r2SCAN+rVV10 predicts that one HCl molecule on free-standing trigonal-prismatic (1H) monolayer MoS2 with a vacancy cluster of one Mo and all six surrounding S (remark: r2SCAN+rVV10 missed its lab check on the few such cases measured; the molecule can also react with the sheet) has an adsorption energy at the physisorption minimum (negative for binding) of -0.233 eV.
rev-vdW-DF2 on r2SCAN+rVV10 geometries gives one O2 molecule on free-standing graphene with a six-atom hole (one ring) (remark: r2SCAN+rVV10 missed its lab check on the few such cases measured; the molecule can also react with the sheet) an adsorption energy at the physisorption minimum (negative for binding) of -0.165 eV.